DFT results

At the DFT-PBEsol level, Pt4Cu2Al9 [P-1, no. 2] shows a density of states within about 0.4 eV of the Fermi energy of 0.216 states/eV per atom.
At the v2-sregTM level, AcLaS4 [Cm] shows a hole effective mass m_h* harmonically averaged over directions of 0.728 m_e.
According to DFT-r2SCAN, the (100) surface of KAuBr3 [C2/m] (16.2 Å film) has a mean nearest-neighbour distance of 2.624 Å, an extent of the slab's atomic coordinates along the surface normal of 15.94 Å and a separation of the closest pair of atoms of 2.424 Å.
At the MS-B86bl level, the Ir_{Ni}^× defect in IrNiSi [P4/nmm, no. 129] (24-atom cell, from the pure elements) (remark: doubtful: it includes the strain energy of another functional's geometry) shows a defect formation energy of 0.59 eV.
According to r²SCAN+D3(BJ), Na2TeI6 [R-3] has a calculated bandgap energy of 2.18 eV.
According to PET-OMat-S+D3(BJ) (machine-learned potential), Ag3TaSSe3 [R3m, no. 160] has a Hill-averaged shear modulus G_H of 9.41 GPa, an E_VRH of 25.08 GPa, an elastic stiffness coefficient c11 of 35.73 GPa, an elastic stiffness coefficient c12 of 16.13 GPa, an elastic stiffness coefficient c13 of 21.51 GPa and an elastic stiffness coefficient c33 of 35.92 GPa.
According to MACE-MPA-0 (machine-learned potential), Co8Au [I4/mmm] (remark: without LO-TO splitting) has an ω_max(Γ) of 226 cm-1.
According to DFT-HSE06, a (100) slab of CaBi2F8 (about 8 Å thick (on the ordered crystal's own axes)) has a calculated bandgap energy of 5.68 eV.
At the DFT-r2SCAN level, a neutral Fe-on-Pd antisite (site 2 of 4) in NbFe2Pd9 [P4/mmm] (48-atom cell, from the pure elements) (remark: not the ground state; doubtful: it includes the strain energy of another functional's geometry) shows a defect formation energy of 0.12 eV.
According to MACE-MPA-0 (machine-learned potential), strontium gallate [Fd-3m, no. 227] has a formation energy per atom of -2.17 eV per atom.
At the DFT-PBEsol level, LiInSe2 [I41/amd] shows a cell volume per atom of 21.5 Å³ per atom.
At the rVV10 level, the Cr_{Ni} defect in CdI2-type nickel dioxide (1 in 9) shows a M_tot per cell of 2 μ_B and a largest local spin magnetic moment μ_spin of 1.588 μ_B.
At the DFT-PBEsol level, the Bi_{Pb} defect (site 3 of 3) in Pb3Sn2S4Se [C2, no. 5] (1 in 15) shows a calculated E_LUMO − E_HOMO of 0.000 eV.
According to DFT-r2SCAN, the Hf_{Ta} defect (site 3 of 3) in Ta3TiVC5 [R3m, no. 160] (1 in 12) (remark: doubtful: the cells may differ in a second way, such as a distortion that only some of them made, so their differences needn't come from the stated change) has a density of states within about 0.4 eV of the Fermi energy of 0.315 states/eV per atom.
According to DFT-r2SCAN, the (110) TiRuFeGe surface [F-43m, no. 216] (4.2 Å film) (remark: doubtful) has a largest local spin magnetic moment μ_spin of 2.433 μ_B.
According to PBEsol+DMFT, hcp nickel [P6_3/mmc, no. 194] has a largest persistent d-electron local moment in the paramagnet of 0.328 μ_B, a largest instantaneous d-shell magnetic moment of 1.040 μ_B and a mass enhancement m*/m of 2.269.
According to DFT (LDA), the (110) surface of K2MnH6 [Fm-3m] (5.7 Å film) has an ionisation energy of 5.70 eV.
According to HLE16, the (001) SrPb2F6 surface [Immm, no. 71] (18.6 Å film) has a conduction band minimum below the vacuum level of 1.96 eV.
At the SG4 level, Ti3Co2RuSi3 [Amm2] shows a cell volume per atom of 13.1 Å³ per atom.
At the DFT-r2SCAN level, the (100) Nb2PdSi2 surface [P4/mbm, no. 127] (12.8 Å film) shows a workfunction of 3.76 eV.
According to DFT-r2SCAN, the Al_{Ni} defect in nickel monosilicide [Pmmn, no. 59] (1 in 16) (remark: doubtful: the k-mesh, or the interpolation on it, may be too coarse) has a lattice parameter along the a axis of 2.950 Å and a lattice parameter b of 3.326 Å.
According to DFT-r2SCAN, the Vac_{Zn}^× defect in La13Zn2 [P-1, no. 2] (30-atom cell) has a mean radial shift ⟨Δr⟩ of the defect's first neighbours (negative if inward) of -0.099 Å and a largest displacement magnitude among host-lattice atoms of 0.414 Å.
According to SevenNet-l3i5 (machine-learned potential), the (110) K2NaIrH6 surface [Fm-3m, no. 225] (11.3 Å film) has a surface energy of 0.24 J/m².
At the DFT-PBEsol level, the (100) Gd2CoAl4Ge2 surface [I4/mmm, no. 139] (4.1 Å film) shows a surface energy of 1.55 J/m².
According to HSE12, the (110) Cu2HgGeSe2Te2 surface [Fmm2, no. 42] (8.9 Å film) (remark: doubtful: it includes the strain energy of another functional's geometry) has a surface energy of 0.51 J/m².
At the DFT-r2SCAN level, the Vac_{In}^× defect in ZrAuInSn [Pmmm, no. 47] (32-atom cell) shows a density of states within about 0.4 eV of the Fermi energy of 0.392 states/eV per atom.
According to HISS, CsCl-type PdIn has a density of states within about 0.4 eV of the Fermi energy of 0.245 states/eV per atom.
According to SCAN+rVV10, Sn4Hg2SeS2Te3 [Pm] has a photon energy at which the absorption coefficient reaches 10 μm⁻¹ of 1.122 eV, a reflectance at 589 nm of 49.44 %, a refractive index n (λ = 589 nm) of 3.749, an optical extinction coefficient at a wavelength of 589 nm of 2.666, a refractive index n (λ = 193 nm) of 1.263 and an optical extinction coefficient at a wavelength of 193 nm of 1.819.
At the optB88-vdW level, the (010) barium acetylide surface [C2/c, no. 15] (4.7 Å film) shows a conduction band minimum below the vacuum level of 1.76 eV.
According to DFT (LDA), the (110) Ba2CdAsBi surface [Cmc2_1, no. 36] (9.1 Å film) (remark: doubtful: it includes the strain energy of another functional's geometry) has a surface energy of 0.80 J/m².
At the DFT-r2SCAN level, Ga substituting for In in Hf6RuIn2 [P-62m] (1 in 6) shows a substitution energy E_sub of -0.54 eV.
According to DFT-r2SCAN, a freestanding sheet of PbZnTe2 [P3m1, no. 156] (1 layer) has a hole effective mass m_h* harmonically averaged over directions of 1.060 m_e.